With rev-vdW-DF2//r²SCAN+rVV10, we obtain for the etch step (*N)2(*NH)Si(NH2) + HF(g) + NH3(g) → (*N)2(*NH)SiF + NH3(g) + NH3(g) (HF replacing NH2, with NH3 as the proton's relay) on amorphous Si3N4 substrate covered with NH2 at 4.3 per nm² and NH at 4.3 per nm² (at the Si that starts bonded to N at 1.71, N at 1.71, N at 1.81 and N at 1.85 Å, whose 1.71 Å bond breaks, 1.16 nm² cell) (remark: r2SCAN+rVV10 missed its lab check on barriers; a proton is already shared or passed in the adsorbed state; its edge-sharing tetrahedra may be unusually reactive; one patch of a glass that a learned potential made; one site of one small amorphous model; the surface is metastable, as it has a lower form) an energy barrier from the adsorbed reactants to the transition state of 1.08 eV.
With rev-vdW-DF2 with HSE06 band edges, we obtain for a substitutional platinum impurity at the indium site in w-InN (with the pure elements as reservoirs) (remark: an unsure finite-size correction; a lower state may be missing; not checked against measurements) an E_form (EF at midgap) of 2.72 eV and a most stable charge state with the Fermi level at midgap of 3 e.